Calculated properties

With r²SCAN, we obtain for Li3Ni2GaGe2 (space group R3m) a formation energy of -0.35 eV atom⁻¹.